gas-phase reaction SiF4(C2H4) → SiF4 + C2H4 by PBE0-D3(BJ) (remark: a ligand is only loosely held) => interatomic distance from silicon to the carbon atom of the leaving ligand in the reactant 3.629 Å, summed Wiberg-Mayer bond order to the departing ligand 0.00, Bader charge of the leaving ligand in the reactant 0.02 e, electronic bond dissociation energy without fragment relaxation 11 kJ mol⁻¹
reaction RhCp(CO)2* → Rh(CO)2* + (Cp)* on Rh(111) precovered with 10.2 O per nm², slab cell with a surface area of 1.57 nm² by rev-vdW-DF2 (remark: the barrier may be far too high, as the path may not begin at the reactant's lowest pose; DFT didn't follow the whole path) => d(Rh–C) at the transition state for the bond being cleaved 2.17 Å, TS imaginary mode frequency with a frozen slab (absolute value) 37 1/cm, net QTAIM charge on the adsorbate in the transition state 0.12 e, ZPE difference between transition state and initial state -0.09 eV
aqueous Si–O scission in a Si(OH)2F-OSiH3 cluster used to model SiO2 (H2O as the attacking species, H2PO4⁻ as the assisting anion), 3 extra explicit H2O, [etchant] = 1 M, associative pathway by r2SCAN-D4/SMD//B3LYP-D4 (remark: this method missed its lab check; in ωB97M-V/SMD it lies below a neighboring minimum, so is no barrier from that side) => relative Gibbs energy of TS2 (hydrogen transfer, 25 °C, separated reactants as zero) 19.7 kJ mol⁻¹
reaction C2H5* + O* → C2H4* + OH* on the Ru(0001) surface by RPBE//rev-vdW-DF2 => barrier height from the separately adsorbed reactants 1.31 eV
slab model of the orthorhombic Pca21 ZrO2 (001) surface (free-standing, 6 cation layers), polar along c, 1×2 in-plane supercell, 2 ion pairs adsorbed (OH⁻ on the positive side, H⁺ on the negative side), 1 substitutional strontium on zirconium sites and 1 oxygen vacancy per 53 Å² supercell, dopants in the cation plane nearest the positive polar surface by r2SCAN+rVV10 (remark: this method missed its lab check) => segregation energy from the film's middle (negative if favorable) -1.376 eV per Sr
α-AlF3 (01-12) surface with one additional AlF3 unit on it, ligand transfer F* + BCl3 → Cl* + BFCl2, which hands Cl to the added Al atom (originally bonded to 5 F; already with 2 Cl in place of as many F), 1.92 nm² slab cell by rev-vdW-DF2//r2SCAN+rVV10 (remark: r2SCAN+rVV10 missed its lab check on barriers; a higher saddle may lie on the way; the barrier may be largely the molecule's release from another site) => activation energy from the adsorbed state 1.37 eV, energy of the transition state relative to the isolated reactants 0.54 eV, overall activation barrier including product desorption (maximum energy increase from any state to a subsequent one) 1.37 eV
amorphous In-Ga mixed oxide with a molar In-to-Ga ratio of 3:1, Ga atom (bonded to 4 O; to 5 O without the defect; 2.30 Å from the defect) at an O vacancy (charge +2; the missing O was bonded to 3 In and 1 Ga; nearest metals In at 2.2 Å, Ga at 2.3 Å, In at 2.3 Å, In at 2.8 Å and Ga at 3.1 Å) by HSE06 on r2SCAN geometries (remark: such values missed their lab check; a learned potential made the glass) => C_Q (e²qQ/h) of ⁷¹Ga 18.5 MHz
NH2/NH3-terminated AlN(0001), with NH2 on 3/4 and NH3 on 1/4 of the topmost Al atoms, reaction N-H* + MoO2Br2 → N-MoOBr2(OH)*, cell footprint 1.00 nm², gas pressure set to 10 Pa by transition-state theory on r2SCAN+rVV10 (remark: this method missed its lab check on sticking probabilities; a lower path may exist; a proton moves first, over the path's highest saddle; includes a surface proton's move; other bonds change too; the polar slab has an unscreened field; the product can fall back, so it assumes a further step that takes 1 s; with estimated vibrations) => log10(r_net / s⁻¹) per site at 150 °C, competing reactions neglected -2.7, log10(r_net / s⁻¹) per site at 250 °C, competing reactions neglected -5.0, log10(r_net / s⁻¹) per site at 350 °C, competing reactions neglected -6.5, log10(r_net / s⁻¹) per site at 450 °C, competing reactions neglected -7.6
2H-MoS2, Bi_Mo by G0W0 from r2SCAN + r2SCAN+rVV10 relaxation energies (remark: spin-orbit coupling matters here, and is left out; not converged with the cell's size; not checked against measurements) => acceptor ionization energy (−/0) 0.53 eV
4H-SiC (P63mc), interstitial Fe, 4H polytype, charge +2 by DFT-r2SCAN => smallest eigenvalue of the on-site force-constant matrix of Fe 22.5 eV/Å², Fe self-force constant in the principal direction of intermediate stiffness 28.2 eV/Å², on-site force constant of Fe along the stiffest direction 28.2 eV/Å²
a shorted capacitor of tetragonal (P4mm) PbTiO3 (001) between Co-ended CoAl(001) electrodes, 17 cation planes thick, ending in TiO2, CsCl-type CoAl strained to fit the film, abrupt single-domain model, planes counted from the interface that the polarization points away from by r2SCAN+rVV10 (remark: not checked against measurements) => Bader charge averaged over the cations in cation plane 7 2.30 e, Bader charge averaged over the cations in cation plane 8 1.43 e, Bader charge averaged over the cations in cation plane 9 2.30 e, Bader charge averaged over the cations in cation plane 10 1.43 e, Bader charge averaged over the cations in cation plane 11 2.30 e, Bader charge averaged over the cations in cation plane 12 1.43 e
GaN (P63mc), B4 structure, tensile axis ∥ [2-1-10], uniaxial stress state by RPBE => true stress in tension at 1% strain 2.62 GPa, true stress in tension at 2.5% strain 6.29 GPa, true stress in tension at 5% strain 11.9 GPa, true stress in tension at 7.5% strain 16.9 GPa, true stress in tension at 10% strain 21.1 GPa, true stress in tension at 12.5% strain 24.6 GPa
gaseous Ir(C5Me5)(C2H4)2⁻, doublet, anion of: bis(ethylene)(pentamethylcyclopentadienyl)iridium by ωB97X-D3(BJ) (remark: more diffuse functions might bind the anion more; the ion is at best metastable) => shortest distance from the central iridium atom to a ligand carbon atom 2.072 Å, longest Ir–C distance from the central atom to a ligand 2.672 Å, C2H4-Ir-C2H4 angle 98 degrees, smallest C2H4-Ir-C5Me5 angle 127 degrees, largest C2H4-Ir-C5Me5 angle 135 degrees
reaction Mo(N(CH3)2)2(NH3)* → Mo(N(CH3)2)2(NH2)* + H* on Mo/N-terminated β-Mo2N(001) by harmonic transition-state theory on r2SCAN+rVV10//rev-vdW-DF2 (remark: the same calculation in rev-vdW-DF2 missed its lab check on barriers; the barrier may be too low, as DFT didn't follow the whole path) => 200 °C forward rate constant, log10(k/s⁻¹) 5.0, 300 °C forward rate constant, log10(k/s⁻¹) 6.3, 400 °C forward rate constant, log10(k/s⁻¹) 7.2, log10 of the reverse reaction rate per site in s⁻¹ at unit coverages and 300 °C 3.3
GaI⁻ formation by electron attachment to gas-phase GaI2 with loss of a neutral iodine atom by PBE0-D3(BJ)//ωB97X-D3(BJ) (remark: not checked against measurements) => minimum energy thermochemically required for the reaction at 0 K 0.64 eV
fragmentation of surface-bound Al(N(CH3)2)(acac) into Al(N(CH3)2) and acetylacetonate adsorbates on Al3Sc(111) terminated by aluminum and scandium, acac: acetylacetonate by optB88-vdW//rev-vdW-DF2 (remark: this method puts whole depositions too far uphill) => reaction energy at infinite separation of the adsorbed species 0.48 eV
hexagonal La2O3, Vac_La, charge state 0, total spin 1/2, approximate point group C1 by DFT-HSE06 (remark: a lower, rearranged state exists; the state is in doubt) => integrated spin density summed over all La sites 0.00 electrons, integrated spin density summed over all O sites 1.00 electrons
O vacancy in the near-interface region of amorphous HfO2 on a single WSe2 layer, 2.0 Å deep in a-HfO2, measured from interface 1 by r2SCAN+rVV10 (remark: one site in one model; a metastable level in HSE06; the same calculation in HSE06 missed its lab check) => thermodynamic charge transition level ε(+1/0) relative to the valence band maximum of monolayer WSe2 1.39 eV
monoclinic HfO2 (P21/c), C_i, total magnetic moment 0 μB for q = 0 and 1 μB for q = -1, metastable configuration at q = -1 by HSE06 + one-dimensional multiphonon theory (remark: one charge is never the lowest (negative U); from an extrapolated curve; such values missed their lab check badly, and real capture can be far faster) => σ_n(T = 300 K) for direct multiphonon capture of an electron at a defect of charge 0 1.6e-16 cm², σ_n(T = 150 K) for direct multiphonon capture of an electron at a defect of charge 0 1.7e-16 cm², σ_n(T = 450 K) for direct multiphonon capture of an electron at a defect of charge 0 1.6e-16 cm², C_n (300 K, direct multiphonon capture, defect charge q = 0 before capture) 1.5e-09 cm³/s, thermal activation energy of σ_n near 300 K, electron capture at q = 0 0.00 eV
O vacancy near the amorphous-Al2O3/bixbyite-In2O3(001) interface, 2.4 Å into the bixbyite In2O3 from interface 1, total charge 0, reaction: the O vacancy + H2 → 2 H on its cations by r2SCAN+rVV10 + transition-state theory with a kT/h prefactor (remark: one path at one site in one model; not checked against measurements) => log10 of the ZPE-corrected forward rate constant in s⁻¹ at 125 °C 10.0, log10 of the ZPE-corrected forward rate constant in s⁻¹ at 400 °C 11.4
adsorbate-free CoSi2(111) cut to expose an intact Si-Co-Si sandwich layer, Si atom (bonded to 3 H and N; one of 3 alike) of intact adsorbed trisilylamine, surface coverage 0.91 nm⁻² by RPBE ΔSCF on r2SCAN+rVV10 geometries (remark: its lab check passed, but had no case like this; at best metastable, as a reacted form is lower) => Si 2p3/2 BE (vs. E_F, one-point calibration to experiment) 101.14 eV, E_B(Si 2p3/2) − E_B(substrate Si 2p3/2) 1.64 eV
AlB2-type TaB2, r2SCAN-relaxed structure by LAK + Boltzmann transport with a constant mean free path (remark: not checked against measurements) => orbital MR (B ⊥ I, Bλ = 100 T nm, three-axis average) 1.2 %, orbital MR (B ⊥ I, Bλ = 1000 T nm, three-axis average) 25 %, ordinary (orbital) longitudinal magnetoresistance averaged over three axes at a field–mean-free-path product of 100 T nm 0.50 %, ordinary (orbital) longitudinal magnetoresistance averaged over three axes at a field–mean-free-path product of 1000 T nm 13 %
bare NiSi(010), in the setting Pnma, whose b is the shortest axis, C atom (bonded to 3 C) of intact adsorbed Pt(MeCp)Me3, coverage 0.89 per nm² by PBEsol ΔSCF on r2SCAN+rVV10 geometries (remark: not checked against measurements; the thin slab distorts; the surface is metastable, as it has a lower form; partly dissociated, with a bond stretched by over 18%; at best metastable, as a reacted form is lower) => core-level C 1s binding-energy shift (relative to C bonded to 3 C and Pt in gaseous Pt(MeCp)Me3, after adding the adsorbate-free surface's work function) -1.45 eV
[IrCl2(H2O)4]²⁺(aq), doublet state, octahedral geometry by B3LYP-D4/C-PCM with no outer waters => length of the Ir–Cl bond 2.264 Å, d_min(Ir–OH2) 2.055 Å, Ir–H2O bond length (max) 2.074 Å
180° domain wall on the (100) plane of Pca2_1 Hf0.5Zr0.5O2, with the tetragonal pattern reversed and the polar layers in register, cations ordered in planes that alternate along c by r2SCAN+rVV10 (remark: not checked against measurements) => calculated band gap (of a single domain, on the supercell's k-mesh) 4.51 eV, calculated band gap (with the walls, on the supercell's k-mesh) 4.53 eV, E_VBM − E_VBM(single domain) -0.03 eV, CBM relative to the single-domain CBM -0.01 eV
BH2OH_ads on molybdenum (110) by r2SCAN+rVV10//rev-vdW-DF2 (remark: the same calculation in rev-vdW-DF2 missed its lab check) => adsorbate binding energy (negative = attractive) -2.42 eV, energy of formation from BH3(g), H2O(g) and H2(g) -3.84 eV
ZrF4(100) in the β phase, reaction Zr* + 4 F* + 4 Hhfac(g) → Zr vacancy + Zr(hfac)4(g) + 4 HF(g) at a top Zr atom (originally bonded to 6 F), 1.54 nm² slab cell by rev-vdW-DF2//r2SCAN+rVV10 (remark: r2SCAN+rVV10 missed its lab check on which materials etch) => ΔE_rxn per atom removed (overall reaction) 2.36 eV
pristine (111) facet of Au, ordered monolayer of the thiol C4H10S (R-SH → RS* + ½ H2, R = butyl), molecules packed at 5.49 per nm², 2 to a cell by optB88-vdW on rev-vdW-DF2 geometries (remark: not checked against measurements; noisy by about 0.05 eV; without the herringbone reconstruction) => φ (uncoated substrate) 5.49 eV
clean (111) surface of copper, reaction HfCp(NMe2)3 → C11H22HfN3* + H* (by C-H scission; HfCp(NMe2)3 = (cyclopentadienyl)tris(dimethylamido)hafnium) at a full inhibitor layer of butyl(dimethylamino)dimethylsilane (bound by SiMe2(nBu)(NMe2) → SiC8H20N* + ½ H2; 1.3 per nm²), less one molecule per cell,, in-plane cell area 1.48 nm² by optB88-vdW//r2SCAN+rVV10 (remark: not checked against measurements) => apparent barrier (transition state vs. separated reactants) -0.64 eV, activation barrier from the adsorbed state 0.77 eV, inhibitor-induced shift in transition-state energy (inhibited minus uninhibited surface, each at its best site) -0.10 eV, energy of the adsorbed products relative to the separated reactants -0.78 eV
pristine (0001) facet of Co, ordered monolayer of the alkyne C14H26 (R-C≡CH → RCC* + ½ H2, R = dodecyl), molecules packed at 5.44 per nm², 2 to a cell by optB88-vdW on rev-vdW-DF2 geometries (remark: not checked against measurements) => reaction energy per molecule relative to the uncoated surface and gas-phase molecules (negative = favorable) -3.11 eV
the gas-phase dissociative electron attachment e⁻ + TiCpH2 → TiH2⁻ + Cp by ωB97M-V//ωB97X-D3(BJ) (remark: not checked against measurements; a ground state's spin is unsure) => minimum energy thermochemically required for the reaction at 0 K 3.50 eV
an isolated pair of neutral Sr and Te atoms, lowest electronic state found, spin-unrestricted by scalar-relativistic r2SCAN => net number of unpaired spins at a separation of 1.4 Å 2, net number of unpaired spins at a separation of 1.5 Å 0.00, net number of unpaired spins at a separation of 1.6 Å 0.00, net number of unpaired spins at a separation of 1.8 Å 0.00, net number of unpaired spins at a separation of 2 Å 0.00, net number of unpaired spins at a separation of 2.2 Å 0.00